DFT results

compound  space group  case  functional  remark  E_f [eV]
Al3PO7  R3m  neutral O vacancy (2-fold site), 33-atom cell, from the pure elements  DFT-r2SCAN  doubtful: two programs disagree under PBEsol  5.09